First-principles data

amorphous In-Ga-Zn oxide (In:Ga:Zn = 1:1:2), Zn atom (bonded to 4 O at 1.92 to 2.06 Å), defect-free, quenched sample 5 by r²SCAN with semicore states (remark: such values missed their lab check; a learned potential made the glass) => quadrupole coupling C_Q of ⁶⁷Zn 30.1 MHz
am-InGaZnO4, Zn atom (bonded to 4 O; 3.30 Å from the defect) at an O vacancy holding one H (charge +1; as H on metal; the missing O was bonded to 2 In, 1 Ga and 1 Zn; nearest metals Ga at 1.7 Å, In at 2.4 Å, Zn at 2.6 Å, In at 2.8 Å and Zn at 3.2 Å) by HSE06 on r²SCAN geometries (remark: such values missed their lab check; a learned potential made the glass) => quadrupole coupling C_Q of ⁶⁷Zn 18.8 MHz
amorphous In-Ga-Zn-O (In:Ga:Zn = 4:2:3), Zn atom (bonded to 5 O; 3.03 Å from the defect) at interstitial H (charge -1; as H on metal; nearest metals In at 2.0 Å, In at 2.0 Å, In at 2.3 Å, Zn at 3.0 Å and Zn at 3.0 Å) by HSE06 on r²SCAN geometries (remark: such values missed their lab check; a learned potential made the glass; usually not the lowest form at this charge; includes a lasting rearrangement of the glass; the sign means little, as η is near 1) => quadrupole coupling C_Q of ⁶⁷Zn -12.5 MHz
amorphous In-Ga-Zn-O (In:Ga:Zn = 5:1:3), Zn atom (bonded to 4 O; 3.64 Å from the defect) at an O vacancy holding two H (charge 0; as two H on metals; the missing O was bonded to 3 In and 1 Ga; nearest metals Ga at 1.9 Å, In at 2.3 Å, In at 2.3 Å, In at 2.4 Å and In at 3.5 Å) by LAK on r²SCAN geometries (remark: such values missed their lab check; a learned potential made the glass) => quadrupole coupling C_Q of ⁶⁷Zn 26.8 MHz
amorphous In-Ga-Zn-O (In:Ga:Zn = 2:1:2), Zn atom (bonded to 4 O; 3.32 Å from the defect) at an O vacancy holding one H (charge +1; as H on metal; the missing O was bonded to 2 In and 2 Zn; nearest metals Zn at 1.8 Å, Zn at 1.9 Å, In at 2.2 Å, In at 2.6 Å and Ga at 3.4 Å) by HSE06 on r²SCAN geometries (remark: such values missed their lab check; a learned potential made the glass) => quadrupole coupling C_Q of ⁶⁷Zn 10.9 MHz
amorphous Ga-Zn oxide (Ga:Zn = 1:1), Zn atom (bonded to 4 O; 3.79 Å from the defect) at an O vacancy (charge +2; the missing O was bonded to 2 Ga and 2 Zn; nearest metals Ga at 1.8 Å, Ga at 2.4 Å, Zn at 2.5 Å, Zn at 2.8 Å and Zn at 2.8 Å) by r2SCAN meta-GGA (remark: such values missed their lab check; a learned potential made the glass; includes a lasting rearrangement of the glass) => quadrupole coupling C_Q of ⁶⁷Zn -20.2 MHz, field-gradient asymmetry η 0.60
a-InZnO (In:Zn = 1:2), Zn atom (bonded to 4 O at 1.96 to 2.03 Å), quenched sample no. 2, free of defects by LAK on r²SCAN geometries (remark: such values missed their lab check; a learned potential made the glass) => quadrupole coupling C_Q of ⁶⁷Zn -10.6 MHz
amorphous In-Ga-Zn-O (In:Ga:Zn = 3:1:2), Zn atom (bonded to 4 O; 3.82 Å from the defect) at an O vacancy (charge +2; the missing O was bonded to 1 In, 2 Ga and 1 Zn; nearest metals Zn at 2.0 Å, In at 2.1 Å, Ga at 2.2 Å, Ga at 2.3 Å and In at 3.7 Å) by HSE06 on r²SCAN geometries (remark: such values missed their lab check; a learned potential made the glass; includes a lasting rearrangement of the glass) => quadrupole coupling C_Q of ⁶⁷Zn 12.7 MHz
amorphous In-Ga-Zn-O (In:Ga:Zn = 2:1:1), Zn atom (bonded to 3 O; 3.62 Å from the defect) at an O vacancy holding one H (charge +1; as H on metal; the missing O was bonded to 3 In and 1 Zn; nearest metals Zn at 1.9 Å, In at 2.1 Å, In at 2.5 Å, In at 2.6 Å and Zn at 3.5 Å) by LAK on r²SCAN geometries (remark: such values missed their lab check; a learned potential made the glass) => quadrupole coupling C_Q of ⁶⁷Zn 57.7 MHz
amorphous In-Ga-Zn-O (In:Ga:Zn = 1:3:6), Zn atom (bonded to 4 O at 1.93 to 2.11 Å), quenched sample no. 3, free of defects by r²SCAN with semicore states (remark: such values missed their lab check; a learned potential made the glass) => quadrupole coupling C_Q of ⁶⁷Zn 21.8 MHz
a-GaZnO (Ga:Zn = 1:5), Zn atom (bonded to 4 O at 1.92 to 2.04 Å), quenched sample no. 2, free of defects by r2SCAN meta-GGA (remark: such values missed their lab check; a learned potential made the glass) => quadrupole coupling C_Q of ⁶⁷Zn 27.9 MHz, field-gradient asymmetry η 0.63
amorphous In-Ga-Zn-O (In:Ga:Zn = 1:1:4), Zn atom (bonded to 4 O and 1 H; to 5 O without the defect; 1.83 Å from the defect) at interstitial H (charge -1; as H on metal; nearest metals Zn at 1.7 Å, Zn at 1.8 Å, Zn at 2.4 Å, Zn at 2.6 Å and Zn at 2.6 Å) by LAK on r²SCAN geometries (remark: such values missed their lab check; a learned potential made the glass; usually not the lowest form at this charge) => quadrupole coupling C_Q of ⁶⁷Zn 12.1 MHz